Calculated properties

With DFT-r2SCAN, we obtain for Zr8CO3 (space group No. 12) a formation energy of -1.62 eV per atom.
With DFT-r2SCAN, we obtain for Sc6CuAl3 (space group No. 11) a formation energy of -0.33 eV per atom.
Calculations on YPtCu (space group No. 63) with r²SCAN+rVV10 yield a formation energy of -0.84 eV per atom.
With DFT-r2SCAN, we obtain for PtZn2Al (space group P63/mmc) a formation energy of -0.58 eV per atom.
With r²SCAN+rVV10, we obtain for BaCd2Cl6 (space group P-31m) a formation energy of -1.92 eV per atom.
With r²SCAN+rVV10, we obtain for CuMgInTe3 (space group No. 8) a formation energy of -0.54 eV per atom.
With DFT-r2SCAN, we obtain for Fe13Si3 (space group No. 221) a formation energy of -0.15 eV per atom.
Calculations on Sr3Ge2O7 (space group No. 2) with r²SCAN+rVV10 yield a formation energy of -2.62 eV per atom.
Calculations on HgCd2Te3 (space group Cc) with r²SCAN+rVV10 yield a formation energy of -0.39 eV per atom.
Calculations on La3AsTe3 (space group No. 11) with r²SCAN+rVV10 yield a formation energy of -1.76 eV per atom.
Calculations on Y2SiTe (space group No. 166) with r²SCAN+rVV10 yield a formation energy of -1.31 eV per atom.
With DFT-r2SCAN, we obtain for Ba5Nb5O17 (space group No. 71) a formation energy of -3.17 eV per atom.
Calculations on V3AsTe3 (space group No. 176) (treated as non-magnetic) with DFT-r2SCAN yield a formation energy of -0.43 eV per atom.
With r²SCAN+rVV10, we obtain for hexagonal CdTe a formation energy of -0.51 eV per atom. Experimentally, CdTe (zincblende, F-43m) has a formation enthalpy of -22.1 kcal/mol.
With r²SCAN+rVV10, we obtain for Cu2GaTe3 (space group No. 44) a formation energy of -0.24 eV per atom.
With DFT-r2SCAN, we obtain for Pd4Au3Ga (space group No. 139) a formation energy of -0.29 eV per atom.
With DFT-PBEsol, we obtain for Ba2O(SeO4) (space group No. 14) a formation energy of -1.99 eV per atom.
Calculations on ScCl3 (space group No. 148) with rev-vdW-DF2 yield a formation energy of -2.32 eV per atom. Experiment gives it a formation enthalpy of -2.394 eV/atom (298 K).
With DFT-HSE06, we obtain for Ba3Bi2(PO4)4 (space group C2/c) a formation energy of -2.53 eV per atom.
Calculations on La3AlO6 (space group No. 36) with DFT-HSE06 yield a formation energy of -3.47 eV per atom.
Calculations on Sr2CuIrO6 (space group No. 87) with r²SCAN+U yield a formation energy of -1.90 eV per atom.
With DFT-r2SCAN, we obtain for MnNiAs (space group No. 62) a formation energy of -0.40 eV per atom.
Calculations on Ba6ZnHf(BO3)6 (space group No. 148) with DFT-r2SCAN yield a formation energy of -2.97 eV per atom.
With DFT-r2SCAN, we obtain for CsAg2BiS3 (space group P21/c) a formation energy of -0.59 eV per atom.